Calculations on a Ga dangling-bond centre with two As and one O neighbours near the interface of Al2O3 and cation-terminated In0.5Ga0.5As(001) (0.5 Å into the In0.5Ga0.5As from interface 2, the lower cation-terminated (001) face of In0.5Ga0.5As against Al2O3, total charge +1, reaction: Ga-H + H on an anion → bare Ga + H2) with HISS (remark: one path at one site in one model; not checked against measurements) yield an energy of the reaction's starting state measured from an isolated uncharged dangling bond, H2 in vacuum and a hole at the In0.5Ga0.5As valence-band top of -2.08 eV, an E_saddle w.r.t. isolated dangling bond (q = 0) + H2(g) + hole at the In0.5Ga0.5As VB edge of -1.02 eV and an energy of the final configuration relative to an isolated uncharged dangling bond, H2 in vacuum and a hole at the valence-band maximum of In0.5Ga0.5As of -1.36 eV.